Computed values

compound  space group  case  method  remark  result
HF on Si-terminated tetragonal WSi2(112)  -  -  RPBE//rev-vdW-DF2  the same calculation in rev-vdW-DF2 missed its lab check  binding energy to the surface (negative if bound) -0.08 eV
HCl on alpha-Al2O3(0001) bearing 5.1 singly coordinated OH and 5.1 bridging OH per nm²  -  not dissociated, surface concentration 0.73E14 cm-2  RPBE-D3//r2SCAN+rVV10  not checked against measurements; at best metastable, as a reacted form is lower in r2SCAN+rVV10  ΔE_ads (negative means binding) -0.20 eV
the aqueous cleavage of the Si-O bond of SiF3-OSiH3 (a cluster model of SiO2) by H2PO4⁻  -  3 further explicit waters, etchant at 1 mol/L, associative path  ωB97M-V/SMD//B3LYP-D4  this method missed its lab check; no saddle was found, so a constrained structure stands in for it  G_rel of the 1st TS (forming Si–O bond, 25 °C, zero at separated reactants) 23.3 kJ/mol
vacuum-separated ZrO2 (010) slab containing 6 cation planes and constructed from the non-centrosymmetric orthorhombic structure (space group Pca2_1)  -  P ∥ c, 2 H2O(ads) per face, 27 Å² cell  r2SCAN+rVV10  this method missed its lab check  surface energy (mean of both faces, relative to the crystal and free H2O at 0 K) -0.12 J/m2; integral adsorption energy per H2O, starting from the uncovered film (negative for exothermic uptake) -1.856 eV
InGaZnO4 (amorphous, quench rate = 270 K/ps)  -  Zn atom (bonded to 4 O at 1.95 to 2.02 Å), quenched sample no. 7, free of defects  r2SCAN with semicore states  such values missed their lab check; a learned potential made the glass  C_Q(⁶⁷Zn) 11.2 MHz
reaction Mo((CH3)3CN)2(N(CH3)2)2* → Mo((CH3)3CN)2(CH3NCH2)(N(CH3)2)* + H* on Si-terminated Mo3Si(110)  -  -  RPBE//rev-vdW-DF2  the reactant is unbound in this method, so this means little  activation barrier relative to the adsorbed reactant 0.85 eV
clean W(110) surface  -  reaction HfCl4 → HfCl3* + Cl* at a full inhibitor layer of N,N-dimethylaniline (bound by PhNMe2 → C8H10N* + ½ H2; 2.0 per nm²), cell footprint 1.48 nm²  optB88-vdW//r2SCAN+rVV10  not checked against measurements  ΔE_TS (vs. separated reactants) -0.79 eV; E_a from the adsorbed state 0.20 eV; increase in TS energy caused by the inhibitor, relative to the uninhibited surface, each at its best site 1.66 eV; E(adsorbed products) − E(separated reactants) -0.82 eV
H/Si(100)-(2×1) at one H per dimer atom  -  TiI4 adsorbed, cell footprint 1.18 nm²  rev-vdW-DF2//r2SCAN+rVV10  not checked against measurements  adsorption energy of the intact molecule, negative when bound -0.46 eV
V_O in a-In-Zn-O (In:Zn = 5:1)  -  174-atom model no. 6  DD-PBE0  a learned potential made the glass; not checked against measurements  long-range diffusion barrier relative to the most stable site, q = +2 1.28 eV
RhSi  P2_13, no. 198  Rh-on-Si antisite  r2SCAN + dilute-defect thermodynamics  not checked against measurements  effective E_f of the defect in stoichiometric material at low T 2.13 eV
a-SiO2 with an OH site density of 4.1 sites/nm²  -  pentakis(dimethylamido)tantalum adsorbed on a full inhibitor layer of bis(dimethylamino)dimethylsilane (bound by SiMe2(NMe2)2 + H* → SiC4H12N* + C2H7N; 2.1 per nm²), less one molecule per cell,, cell footprint 1.45 nm²  transition-state theory on ωB97M-V//r2SCAN+rVV10  not checked against measurements; one patch of a glass that a learned potential made; the reference layer relaxed to a lower form; the slab has a lower form; with estimated vibrations  activation energy for molecular desorption from the Arrhenius equation at 250 °C 0.85 eV; log10(k_des/s⁻¹) for molecular desorption at 150 °C 9.5; log10(k_des/s⁻¹) for molecular desorption at 250 °C 11.4; log10(k_des/s⁻¹) for molecular desorption at 350 °C 12.7
dissociation of adsorbed CCCHO into adsorbed CHCC and O on Cu(111)  -  -  harmonic transition-state theory on r2SCAN+rVV10//rev-vdW-DF2  the same calculation in rev-vdW-DF2 missed its lab check on barriers  decadic logarithm of the forward rate coefficient in s⁻¹ at 200 °C -2.9; decadic logarithm of the forward rate coefficient in s⁻¹ at 300 °C -0.4; decadic logarithm of the forward rate coefficient in s⁻¹ at 400 °C 1.4; common logarithm of the rate constant of the back reaction in s⁻¹ per site, at 300 °C and unit coverages 4.4